Sc4InAl2N7 (space group R3m) / HSE06 / calculated band-gap energy 1.9 eV
GaAuSeTe (space group Cc, monoclinic) / HISS / calculated band-gap energy 0.9 eV
YAlN2 (space group P3m1) / GW (G₀W₀@PBE) / calculated band-gap energy 2.7 eV
Mg3NP (space group Pm-3m, cubic) / PBEsol / calculated band-gap energy 1.7 eV
MnFe2Pt3 (space group P4/mmm) / HSE06 (remark: not the ground state) / calculated band-gap energy 0.0 eV
GaB2P2Sb (space group P3m1, trigonal), at a pressure of 20 GPa / HSE06 / calculated band-gap energy 0.4 eV
HgHfN2 (space group R-3m) / SOGGA / calculated band-gap energy 0.5 eV
CdHg3Te4 (space group I-42m) / HSE12 / calculated band-gap energy 0.5 eV
H4SnNCl3 (space group R3) / sX-LDA / calculated band-gap energy 1.9 eV
KCsH2S2 (space group Pm, monoclinic), +2% biaxial strain parallel to (100), zero out-of-plane strain / optB88-vdW / calculated band-gap energy 2.8 eV
Al6NbTi (space group C2/m, monoclinic) / PBEsol+SOC / calculated band-gap energy 0.0 eV
Ru3As7P5 (space group P1, triclinic) / CAM-B3LYP / calculated band-gap energy 4.2 eV